{"formula": "amorphous SiO2 with a surface OH concentration of 4.1 × 10¹⁴ cm⁻²", "case": "etch step (*O)Si(OH)3 + H3PO4(g) → *OH + Si(OH)3(OPO(OH)2)(g) (H3PO4 breaking the last Si-O back bond; once the site has reacted with 2 H2O), reaction site: Si, initial bonds to O: 1.61, 1.61, 1.63 and 1.65 Å, bond broken: 1.63 Å, cell area: 1.45 nm²", "xc": "transition-state theory on HSE06-D3(BJ)//r2SCAN+rVV10", "remark": "r2SCAN+rVV10 missed its lab check on barriers; a higher saddle may lie on the way; one patch of a glass that a learned potential made; one site of one small amorphous model; the products lie above the transition state; the surface is metastable, as it has a lower form", "base-10 logarithm of the reaction rate in s⁻¹ per unoccupied site, starting from the gaseous reactant at 1 Torr and 600 °C": -4.9, "log10 of the elementary-step rate constant in s⁻¹ from the adsorbed state at T = 25 °C": -21.7, "log10 of the elementary-step rate constant in s⁻¹ from the adsorbed state at T = 250 °C": -7.8, "log10 of the elementary-step rate constant in s⁻¹ from the adsorbed state at T = 600 °C": -0.4}
{"formula": "bare Si(100), with buckled dimers (p(2×2))", "case": "etch step CF4(g) → CF3 (on 1 Si) + F (on 1 Si) (CF4 breaking its C-F bond), 1.18 nm² cell", "xc": "transition-state theory on r2SCAN+rVV10", "remark": "not checked against measurements; a lower path may exist", "log10 of the rate per vacant site in s⁻¹ for barrier crossing from the gas phase, 1 Torr and 25 °C": -12.6, "log10 of the rate per vacant site in s⁻¹ for barrier crossing from the gas phase, 1 Torr and 250 °C": -5.9, "log10 of the rate per vacant site in s⁻¹ for barrier crossing from the gas phase, 1 Torr and 600 °C": -2.1, "log10 k_ads→TS (s⁻¹) at 25 °C, adsorbed state as reactant": -5.6, "log10 k_ads→TS (s⁻¹) at 250 °C, adsorbed state as reactant": 2.1}
{"formula": "Si0.5Ge0.5(100)-(2×1), with one H on each dimer atom", "case": "etch step (*Ge)(*GeH)(*Si)SiH + HF(g) → (*Ge)(*GeH)SiHF + *SiH (HF breaking the Si-Si back bond), at the Si that starts bonded to H at 1.49, Si at 2.36, Ge at 2.40 and Ge at 2.45 Å, whose 2.36 Å bond breaks, 1.22 nm² cell", "xc": "transition-state theory on HSE06-D3(BJ)//r2SCAN+rVV10", "remark": "r2SCAN+rVV10 missed its lab check on barriers; one random arrangement of the alloy", "base-10 logarithm of the reaction rate in s⁻¹ per unoccupied site, starting from the gaseous reactant at 1 Torr and 25 °C": -22.4, "base-10 logarithm of the reaction rate in s⁻¹ per unoccupied site, starting from the gaseous reactant at 1 Torr and 250 °C": -11.4, "base-10 logarithm of the reaction rate in s⁻¹ per unoccupied site, starting from the gaseous reactant at 1 Torr and 600 °C": -5.4, "log10 of the elementary-step rate constant in s⁻¹ from the adsorbed state at T = 25 °C": -16.1, "log10 of the elementary-step rate constant in s⁻¹ from the adsorbed state at T = 250 °C": -4.0}